Calculated properties

Zr4ZnO2 (P21/m), neutral Zr vacancy (3-fold site), 28-atom cell, from the pure elements
functional: PET-OMat-S (machine-learned potential)
formation energy E$_f$: 1.1 eV

Hg$_5$Mn$_2$, film with its surfaces parallel to the (100) planes, ≈10 Å thick, Hg → Cd substitution at the outermost Hg sites
functional: hybrid DFT (HSE06)
calculated E$_{gap}$: 0.0 eV